First-principles data

Formula	Space group	Method	Energy of formation [eV/atom]
monoclinic LuScMn2Fe2C4	C2, #5	DFT-r2SCAN	-0.24